With HSE06, we obtain for tetragonal Zn$_2$AuEuGe (space group I4mm, No. 107) a frequency of the lowest Γ-point optical mode (negative values denote imaginary frequencies) of 70.52 cm-1.
Calculations on cubic Ag$_2$Li (space group Fd$\bar{3}$m, No. 227) with r²SCAN yield a frequency of the lowest Γ-point optical mode (negative values denote imaginary frequencies) of 29.87 cm-1.
Calculations on Ta7Ni6 (space group R-3m) with EAM (force field) yield a frequency of the lowest Γ-point optical mode (negative values denote imaginary frequencies) of 31.92 cm-1.
Calculations on orthorhombic Fe$_2$TiB$_4$ (space group Immm, No. 71) with MACE-MPA-0 (machine-learned potential) yield a frequency of the lowest Γ-point optical mode (negative values denote imaginary frequencies) of 195.5 cm-1.
With Stillinger-Weber (force field), we obtain for orthorhombic Zn$_6$Se$_4$TeS (space group C222, No. 21) a frequency of the lowest Γ-point optical mode (negative values denote imaginary frequencies) of 91.10 cm-1.
With PET-OMat-S (machine-learned potential), we obtain for rhombohedral AlCuAg$_2$Sc$_4$ (space group R$\bar{3}$m, No. 166) a frequency of the lowest Γ-point optical mode (negative values denote imaginary frequencies) of 66.52 cm-1.
With SevenNet-0 (machine-learned potential), we obtain for monoclinic TiPbBaSe$_4$ (space group P2$_1$/m, No. 11) a frequency of the lowest Γ-point optical mode (negative values denote imaginary frequencies) of -32.31 cm-1.
Calculations on rhombohedral MoLu$_6$O$_{12}$ with PET-OMat-S (machine-learned potential) yield a frequency of the lowest Γ-point optical mode (negative values denote imaginary frequencies) of 83.11 cm-1.
With MACE-MPA-0 (machine-learned potential), we obtain for Nb4W2CoAl (space group R-3m) a frequency of the lowest Γ-point optical mode (negative values denote imaginary frequencies) of 93.62 cm-1.
Calculations on cubic GaRuPdHf (space group F$\bar{4}$3m, No. 216) with HSE06 yield a frequency of the lowest Γ-point optical mode (negative values denote imaginary frequencies) of 148.9 cm-1.
Calculations on trigonal Ga$_2$Cu$_3$ (space group P$\bar{3}$m1, No. 164) with PET-MAD-S 1.6 (machine-learned potential) yield a frequency of the lowest Γ-point optical mode (negative values denote imaginary frequencies) of 77.06 cm-1.
With PET-OMat-S (machine-learned potential), we obtain for Co7Al (space group Fm-3m) a frequency of the lowest Γ-point optical mode (negative values denote imaginary frequencies) of 92.29 cm-1.
Calculations on tetragonal LiPbSeF (space group P4/nmm, No. 129) with WC yield a frequency of the lowest Γ-point optical mode (negative values denote imaginary frequencies) of 39.32 cm-1.
Calculations on MnRh2Sb (space group I4/mmm) with GGA-PBEsol yield a frequency of the lowest Γ-point optical mode (negative values denote imaginary frequencies) of 100.9 cm-1.
Calculations on orthorhombic ULi$_2$O$_4$ (space group Cmmm, No. 65) with HSE06 yield a frequency of the lowest Γ-point optical mode (negative values denote imaginary frequencies) of -139.1 cm-1.
With SevenNet-l3i5 (machine-learned potential), we obtain for Rh8Ni (space group I4/mmm) a frequency of the lowest Γ-point optical mode (negative values denote imaginary frequencies) of 110.1 cm-1.